Within PBEsol, a (11-20)-oriented surface of trigonal V3CoNi2Si3 (space group P3m1, trigonal) (7.4-Å-thick slab) is found to have an electronic density of states near the Fermi level (within about 0.2 eV) of 0.846 states/eV per atom.
Within PBEsol, a (11-20)-oriented surface of rhombohedral Mo2C (space group R-3m, rhombohedral) (5.9-Å-thick slab) is found to have an electronic density of states near the Fermi level (within about 0.2 eV) of 0.883 states/eV per atom.
Within HSE06, the (11-20) surface of W2RuNi2Si4 (space group P3m1) (5.9 Å film) is found to have an electronic density of states near the Fermi level (within about 0.2 eV) of 0.366 states/eV per atom.
The (110) surface of Fe5CoNi4 (space group P4/mmm) (3.5 Å film) was studied in r2SCAN+rVV10, where its electronic density of states near the Fermi level (within about 0.2 eV) equals 0.876 states/eV per atom, its spin polarization P close to the Fermi level equals -72.45 % and its maximum site-projected spin moment equals 3.229 Bohr magnetons.
The (100) surface of Mg4LaIr2 (space group P42/mnm) (4.2 Å film) was studied in vdW-DF-C09, where its electronic density of states near the Fermi level (within about 0.2 eV) equals 0.625 states/eV per atom.
A (010)-oriented surface of monoclinic Ni3Cu (space group C2/m, monoclinic) (7.4-Å-thick slab) was studied in HISS (remark: doubtful: the run may have ended in a false, metastable or unconverged electronic or spin state), where its electronic density of states near the Fermi level (within about 0.2 eV) equals 0.263 states/eV per atom, its spin polarization P close to the Fermi level equals 3.43 % and its maximum site-projected spin moment equals 0.995 Bohr magnetons.
Within SCAN+rVV10, a (10-10)-oriented surface of hexagonal Mg3Ir2RhIn3 (space group P-62m, hexagonal) (19.9-Å-thick slab) is found to have an electronic density of states near the Fermi level (within about 0.2 eV) of 0.401 states/eV per atom.
A (0001)-oriented surface of hexagonal InSn3 (space group P63/mmc, hexagonal) (8.2-Å-thick slab) was studied in PBEsol (remark: doubtful), where its electronic density of states near the Fermi level (within about 0.2 eV) equals 0.712 states/eV per atom.
Within HSE06, orthorhombic Nb2W2Mo (space group Fmm2, orthorhombic) is found to have an electronic density of states near the Fermi level (within about 0.2 eV) of 0.468 states/eV per atom.
Within PBEsol, the (110) surface of Co3Ga2Al (space group P4/mmm) (6.0 Å film) is found to have an electronic density of states near the Fermi level (within about 0.2 eV) of 0.961 states/eV per atom.
A (110)-oriented surface of tetragonal VRhNiZn (space group P4mm, tetragonal) (3.8-Å-thick slab) was studied in HSE06, where its electronic density of states near the Fermi level (within about 0.2 eV) equals 0.377 states/eV per atom.
A (10-10) film of Cu5Al (about 8 Å thick ({11-20} on the underlying hexagonal axes), with Ag for the outermost Cu) was studied in SOGGA, where its electronic density of states near the Fermi level (within about 0.2 eV) equals 0.329 states/eV per atom.
Within r²SCAN, a (10-11)-oriented surface of rhombohedral AgCu2Sn4 (space group R-3m, rhombohedral) (11.2-Å-thick slab) (remark: doubtful) is found to have an electronic density of states near the Fermi level (within about 0.2 eV) of 0.403 states/eV per atom.
A (010) film of Pd6AuZn2 (about 11 Å thick ({001} on the underlying tetragonal axes)) was studied in HISS (remark: doubtful), where its electronic density of states near the Fermi level (within about 0.2 eV) equals 0.304 states/eV per atom.
Within HISS, a (100) film of FeCo4Ge (about 15 Å thick (on the ordered crystal's own axes)) is found to have an electronic density of states near the Fermi level (within about 0.2 eV) of 0.165 states/eV per atom, a spin polarization P close to the Fermi level of 22.10 % and a maximum site-projected spin moment of 3.265 Bohr magnetons.
A (010)-oriented surface of orthorhombic ScMo5 (space group Cmmm, orthorhombic) (9.6-Å-thick slab) was studied in PBEsol, where its electronic density of states near the Fermi level (within about 0.2 eV) equals 1.513 states/eV per atom.
Within PBEsol, a (10-10)-oriented surface of trigonal Mn2AlO6 (space group P-31m, trigonal) (12.2-Å-thick slab) is found to have an electronic density of states near the Fermi level (within about 0.2 eV) of 0.371 states/eV per atom, a spin polarization P close to the Fermi level of 97.15 % and a maximum site-projected spin moment of 2.304 Bohr magnetons.
A (100)-oriented surface of tetragonal SrCa2Ga2 (space group P4/mbm, tetragonal) (12.3-Å-thick slab) was studied in r²SCAN (remark: doubtful), where its electronic density of states near the Fermi level (within about 0.2 eV) equals 0.801 states/eV per atom.
A (10-11)-oriented surface of rhombohedral Ni2Se3 (space group R-3c, rhombohedral) (10.0-Å-thick slab) was studied in HSE06, where its electronic density of states near the Fermi level (within about 0.2 eV) equals 0.353 states/eV per atom.
A (110)-oriented surface of cubic TiNb (space group Pm-3m, cubic) (9.1-Å-thick slab) was studied in r²SCAN, where its electronic density of states near the Fermi level (within about 0.2 eV) equals 1.524 states/eV per atom.
Within HSE06, a (100)-oriented surface of tetragonal CoPt3 (space group I4/mmm, tetragonal) (3.8-Å-thick slab) is found to have an electronic density of states near the Fermi level (within about 0.2 eV) of 0.386 states/eV per atom, a spin polarization P close to the Fermi level of -11.04 % and a maximum site-projected spin moment of 2.640 Bohr magnetons.
Within r2SCAN+D3(BJ)-ATM, the (110) surface of Hf5MoRu4 (space group P4/mmm) (9.1 Å film) is found to have an electronic density of states near the Fermi level (within about 0.2 eV) of 0.834 states/eV per atom.
The (110) surface of Ti4CuGa5 (space group P4/m) (13.1 Å film) was studied in r2SCAN+SOC, where its electronic density of states near the Fermi level (within about 0.2 eV) equals 0.673 states/eV per atom.
Within PBEsol, tetragonal Zr4NiZn3 (space group P4/mmm, tetragonal) is found to have an electronic density of states near the Fermi level (within about 0.2 eV) of 0.825 states/eV per atom, a G_Hill of 28.96 GPa, an E_Hill of 80.62 GPa, an elastic stiffness constant C11 of 153.1 GPa, an elastic stiffness constant C12 of 109.7 GPa and an elastic stiffness constant C13 of 112.1 GPa.
The (100) surface of SrIrSi (space group P4/nmm) (12.2 Å film) was studied in LDA, where its electronic density of states near the Fermi level (within about 0.2 eV) equals 0.659 states/eV per atom.
tetragonal CaZn4Al2 (space group I4/mmm, tetragonal) was studied in PBEsol, where its electronic density of states near the Fermi level (within about 0.2 eV) equals 0.417 states/eV per atom.
Within LDA, a (001)-oriented surface of orthorhombic CoGa2Al6 (space group Immm, orthorhombic) (12.4-Å-thick slab) is found to have an electronic density of states near the Fermi level (within about 0.2 eV) of 0.421 states/eV per atom.
Within PBEsol, a (100)-oriented surface of tetragonal SrPtZn (space group P4/nmm, tetragonal) (4.3-Å-thick slab) is found to have an electronic density of states near the Fermi level (within about 0.2 eV) of 0.324 states/eV per atom.
Within PBEsol, monoclinic Co2Ag2Cu3 (space group C2/m, monoclinic) is found to have an electronic density of states near the Fermi level (within about 0.2 eV) of 0.836 states/eV per atom, a spin polarization P close to the Fermi level of -63.55 % and a maximum site-projected spin moment of 1.630 Bohr magnetons.
A (110)-oriented surface of tetragonal Mn2Fe2PdNi3 (space group P4/mmm, tetragonal) (5.6-Å-thick slab) was studied in r²SCAN, where its electronic density of states near the Fermi level (within about 0.2 eV) equals 0.576 states/eV per atom, its spin polarization P close to the Fermi level equals -51.14 % and its maximum site-projected spin moment equals 4.084 Bohr magnetons.
Within HSE06, La3PdGa3Ge2 (space group P-62m) is found to have an electronic density of states near the Fermi level (within about 0.2 eV) of 0.331 states/eV per atom.
A (100)-oriented surface of tetragonal PtNi2Cu5 (space group I4/mmm, tetragonal) (3.6-Å-thick slab) was studied in HSE06, where its electronic density of states near the Fermi level (within about 0.2 eV) equals 0.225 states/eV per atom, its spin polarization P close to the Fermi level equals -6.22 % and its maximum site-projected spin moment equals 0.987 Bohr magnetons.